Simulation summary

formula; symmetry; case; theory; remark; result
Pt7Cu5; No. 12; (010) surface, 4.0 Å thick layer; HSE06 hybrid DFT; -; density of states within about 0.2 eV of the Fermi level 0.487 states/eV per atom
Ba2IrNiZn6; R-3m; -; r2SCAN+rVV10; -; density of states within about 0.2 eV of the Fermi level 0.283 states/eV per atom
Ti4In2C; No. 141; (001) surface, 19.1 Å thick layer; HSE12s; -; density of states within about 0.2 eV of the Fermi level 0.733 states/eV per atom
Sc3RuPt2; No. 123; (110) surface, 9.3 Å thick layer; r2SCAN meta-GGA; doubtful; density of states within about 0.2 eV of the Fermi level 0.473 states/eV per atom
Pt2PdB; No. 63; (100) surface, 8.4 Å thick layer; DFT-LDA; -; density of states within about 0.2 eV of the Fermi level 0.563 states/eV per atom
TaS5; No. 11; nanosheet, 2-layer; HSE06+D3(BJ); -; density of states within about 0.2 eV of the Fermi level 0.210 states/eV per atom
CaLa2O2; No. 139; (101) surface, 12.0 Å thick layer; HSE06 hybrid DFT; -; density of states within about 0.2 eV of the Fermi level 0.551 states/eV per atom
YSc2S3; No. 164; (10-10) surface, 6.4 Å thick layer; HSEsol+SOC; -; density of states within about 0.2 eV of the Fermi level 0.569 states/eV per atom
Ca2Pd2Cu; No. 43; (100) surface, 9.6 Å thick layer; HSE06 hybrid DFT; -; density of states within about 0.2 eV of the Fermi level 0.296 states/eV per atom
MgYSn2; No. 139; (100) surface, 9.0 Å thick layer; DFT (PBEsol); doubtful; density of states within about 0.2 eV of the Fermi level 0.683 states/eV per atom
BaSrMgPd; R3m; (11-20) surface, 6.9 Å film; r2SCAN meta-GGA; -; density of states within about 0.2 eV of the Fermi level 0.716 states/eV per atom
Cr3Si4; No. 139; (110) surface, 8.5 Å thick layer; DFT-LDA; -; density of states within about 0.2 eV of the Fermi level 0.539 states/eV per atom
Ni8Ga2Sb; No. 12; (001) surface, 16.4 Å thick layer; DFT (PBEsol); -; density of states within about 0.2 eV of the Fermi level 0.892 states/eV per atom
Co3NiCu3; No. 44; (010) surface, 3.5 Å thick layer; r2SCAN meta-GGA; -; "density of states within about 0.2 eV of the Fermi level 0.593 states/eV per atom; spin polarisation near the Fermi level -47.19 %; largest spin moment on one atom 2.062 μB"
MoRu3Al2; P4/mmm; (110) surface, 8.4 Å film; HSE06 hybrid DFT; -; density of states within about 0.2 eV of the Fermi level 0.369 states/eV per atom
Ti2VSe6; No. 12; nanosheet, 1 ML; rVV10; -; "density of states within about 0.2 eV of the Fermi level 0.516 states/eV per atom; spin polarisation near the Fermi level 67.17 %; largest spin moment on one atom 1.131 μB"
Ni5AlSe2; No. 139; -; rVV10; -; "density of states within about 0.2 eV of the Fermi level 0.577 states/eV per atom; shear modulus (Hill average) 34.11 GPa; Young's modulus (Hill average) 86.31 GPa; elastic constant C11 149.0 GPa; elastic constant C12 47.38 GPa; elastic constant C13 35.34 GPa"
NbRh; No. 10; (001) surface, 11.3 Å thick layer; DFT (PBEsol); -; density of states within about 0.2 eV of the Fermi level 0.816 states/eV per atom
Y5Ru4Ni; P4/mmm; (110) surface, 4.8 Å film; DFT (PBEsol); doubtful; density of states within about 0.2 eV of the Fermi level 0.771 states/eV per atom
Zn7Al; No. 139; (100) surface, 9.7 Å thick layer; DFT (PBEsol); -; density of states within about 0.2 eV of the Fermi level 0.349 states/eV per atom
V2Fe3Al; -; thin (101)-oriented layer, roughly 11 Å in thickness, a {310} face of the cubic parent, outermost iron substituted with copper; r2SCAN meta-GGA; doubtful: the cell isn't fully relaxed; "density of states within about 0.2 eV of the Fermi level 0.728 states/eV per atom; spin polarisation near the Fermi level 5.64 %; largest spin moment on one atom 2.690 μB"
Mg2Ir2Si; No. 127; -; HSE06 hybrid DFT; -; density of states within about 0.2 eV of the Fermi level 0.320 states/eV per atom
CsCl-type OsAl; -; -; optB88-vdW; -; "density of states within about 0.2 eV of the Fermi level 0.658 states/eV per atom; mean Fermi velocity 6.889 10⁵ m/s"
BaIr2Sn2; No. 139; -; r2SCAN meta-GGA; -; density of states within about 0.2 eV of the Fermi level 0.287 states/eV per atom